Relaxed structures from a DFT study of the gas-phase reaction Hf(CH3O)(MeCp)2(CH3) + Si(O)(OSiH3)2 → Hf(OSi(OCH3)(OSiH3)2)(MeCp)2(CH3); second reactant: a molecular model of a silanone, surface modeled: silica

They can include metastable forms and fragments. Learned potentials proposed many of the starting structures.

A free molecule (14 C, 26 H, 1 Hf, 4 O and 3 Si atoms, singlet), relaxed in ωB97X-D3(BJ):
48
pbc="F F F"
Hf -0.708 1.026 0.891
C 0.922 2.06 2.065
H 1.677 2.481 1.378
H 0.562 2.891 2.697
H 1.445 1.351 2.729
C -1.786 0.649 -2.413
H -0.812 0.363 -2.832
H -2.268 -0.259 -2.018
H -2.412 1.028 -3.237
C -1.619 1.698 -1.348
C -0.465 2.497 -1.125
H 0.471 2.406 -1.676
C -0.723 3.365 -0.036
H -0.029 4.093 0.381
C -2.032 3.101 0.434
H -2.527 3.602 1.266
C -2.585 2.077 -0.382
H -3.585 1.653 -0.287
C -1.006 -2.511 1.14
H 0.084 -2.645 1.19
H -1.301 -2.511 0.08
H -1.478 -3.379 1.627
C -1.419 -1.239 1.821
C -0.718 -0.574 2.853
H 0.244 -0.883 3.26
C -1.467 0.568 3.251
H -1.182 1.28 4.025
C -2.627 0.624 2.452
H -3.41 1.38 2.506
C -2.584 -0.475 1.544
H -3.34 -0.724 0.798
C 2.629 0.005 -3.467
H 2.702 0.899 -4.104
H 2.225 -0.826 -4.069
H 3.641 -0.267 -3.123
O 1.779 0.304 -2.371
Si 1.445 -0.82 -1.232
O 0.468 -0.203 -0.14
O 2.834 -1.327 -0.528
Si 3.418 -1.084 0.987
H 3.676 0.357 1.23
H 2.458 -1.583 2.006
H 4.688 -1.843 1.107
O 0.799 -2.119 -1.981
Si 0.952 -3.745 -1.859
H 1.859 -4.248 -2.923
H 1.497 -4.136 -0.533
H -0.389 -4.358 -2.033

The reactants' complex (14 C, 26 H, 1 Hf, 4 O and 3 Si atoms, singlet), relaxed in ωB97X-D3(BJ):
48
pbc="F F F"
Hf 0.863 0.422 0.489
C 1.337 -1.269 1.971
H 2.131 -0.945 2.667
H 1.7 -2.191 1.493
H 0.482 -1.55 2.608
C 2.122 -2.347 -1.394
H 2.928 -2.742 -2.033
H 1.173 -2.439 -1.945
H 2.079 -2.969 -0.489
C 2.388 -0.907 -1.059
C 1.92 0.202 -1.798
H 1.265 0.113 -2.664
C 2.39 1.393 -1.187
H 2.213 2.41 -1.533
C 3.198 1.015 -0.077
H 3.734 1.691 0.588
C 3.189 -0.394 0.004
H 3.708 -0.993 0.749
C -2.272 1.048 1.991
H -2.682 0.902 0.981
H -2.928 1.754 2.525
H -2.319 0.083 2.516
C -0.86 1.564 1.946
C 0.207 1.188 2.794
H 0.149 0.452 3.592
C 1.37 1.905 2.414
H 2.353 1.819 2.875
C 1.009 2.779 1.354
H 1.668 3.483 0.847
C -0.354 2.565 1.066
H -0.934 3.073 0.299
C -0.815 1.893 -2.131
H -1.847 2.27 -2.208
H -0.511 1.475 -3.103
H -0.148 2.722 -1.86
O -0.75 0.892 -1.122
O -0.951 -1.32 -2.751
Si -1.391 -0.645 -1.451
O -2.996 -0.519 -1.131
Si -4.211 -1.102 -2.085
H -4.22 -0.419 -3.403
H -5.483 -0.801 -1.378
H -4.094 -2.568 -2.272
O -0.692 -1.185 0.011
Si -1.159 -2.642 0.691
H -1.684 -2.396 2.052
H -2.239 -3.169 -0.173
H -0.039 -3.6 0.723
